NaSi2N3 (space group Cmc21)
functional: r2SCAN
modulus of rigidity (G): 125 GPa
elastic modulus (E): 311 GPa

Cd1 O5 Sb1 Tl3 (space group P-1)
functional: r2SCAN+rVV10
V/N: 17.6 Å3/atom

Ca1 Cu2 Sn1 (space group Fm-3m)
functional: r2SCAN
V/N: 18.1 Å3/atom

Ga2 Mg1 Te4 (space group I-4)
functional: r2SCAN+rVV10
calculated electronic band gap: 1.75 eV

lithium orthovanadate (space group P63mc)
functional: an optimally tuned hybrid (PBE-based)
calculated difference between the minimum direct gap and the fundamental gap with the optimally tuned hybrid functional: 0.02 eV
optimally tuned α_SR: 25.8 %
⟨r²⟩ − ⟨r⟩² of the Wannier function used for tuning: 0.99 Å²

Au1 Br6 Cs2 Cu1 (space group I4/mmm)
functional: HSEsol
calculated min. direct gap: 0.42 eV
ρ_calc: 5.30 g/cm³
energy relative to competing phases: 44 meV atom⁻¹

Ce2W9O27 (space group R-3)
functional: r2SCAN
formation energy from the elements: -2.52 eV/atom

cubic silicon diphosphide
functional: r2SCAN
ρ_calc: 3.19 g/cm³
energy relative to competing phases: 18 meV atom⁻¹
cohesive energy: 3.96 eV/atom
D(E_F): 0.12 per eV per atom

ZnSn3S4 (space group R3m)
functional: r2SCAN+rVV10
magnetic moment: 0.00 μB per atom

Hf4Ta2O13 (space group Ima2)
functional: HSE06
calculated electronic band gap: 4.39 eV

Ca1 Pt1 Si1 (space group Pnma)
functional: PBE
formation energy from the elements: -0.94 eV/atom

α-Eu2GeS4
functional: PBE
formation energy from the elements: -1.39 eV/atom

monoclinic Dy2O3 (space group C2/m)
functional: HSE06
remark: 4f moments left out
magnetic moment: 0.00 μB per atom

Li2 Rb1 Sb2 Y1 (space group P-3m1)
functional: r2SCAN+rVV10
formation energy from the elements: -0.93 eV/atom

Np2 O2 Sb1 (space group I4/mmm)
functional: PBE
formation energy from the elements: -2.08 eV/atom

BaY2Se4 (space group C2/m)
functional: HSEsol
V/N: 31.8 Å3/atom